First-principles data

formula & case & method & remark & total energy relative to the perovskite end members (0.5 BaTiO3 + 0.5 BaZrO3) [meV per formula unit] \\
\hline
perovskite BaTiO3/BaZrO3 (001) superlattice & alternating 2 and 2 cation planes, zero stress & DFT (PBEsol) & not checked against measurements & 32.4 \\